Calculated properties

1. AuBiAs (P3m1): r2SCAN ΔH_f 0.05 eV atom⁻¹
2. Ag2PtIn (P4/mmm): r2SCAN ΔH_f -0.22 eV atom⁻¹
3. CaAu2Si2 (I4/mmm): r2SCAN ΔH_f -0.51 eV atom⁻¹
4. AuAlSe2 (I-42m): r²SCAN+rVV10 ΔH_f -0.55 eV atom⁻¹
5. C23H18Ag2N12 (P1): r²SCAN+rVV10 ΔH_f 0.14 eV atom⁻¹
6. Sr3Ni4Ga4 (I-43m): r2SCAN ΔH_f -0.42 eV atom⁻¹
7. CaPu(PO4)2 (C2/m): r²SCAN+U ΔH_f -3.04 eV atom⁻¹
8. Zr4RuIr3 (I4/mmm): r2SCAN ΔH_f -0.83 eV atom⁻¹
9. Hf2N2S (P63/mmc): r2SCAN ΔH_f -2.00 eV atom⁻¹
10. CaPu2F7 (R-3m): r²SCAN+U ΔH_f -4.02 eV atom⁻¹
11. HoAgZrS4 (Imma): r2SCAN ΔH_f -1.68 eV atom⁻¹
12. CrCm2N4 (Pnma): r2SCAN ΔH_f -1.19 eV atom⁻¹
13. Rb2AgCuF6 (Fm-3m): r²SCAN+U ΔH_f -2.23 eV atom⁻¹
14. HfO2 (hafnium oxide) (C2/m): r2SCAN ΔH_f -3.72 eV atom⁻¹ [measured: HfO2 (phase not stated): formation enthalpy = -1113.7 kJ/mol]
15. ordered Sr0.5Ca0.5ZnGa (P-3m1): r2SCAN ΔH_f -0.46 eV atom⁻¹
16. CsSrTaS4 (P21/m): r²SCAN+rVV10 ΔH_f -1.70 eV atom⁻¹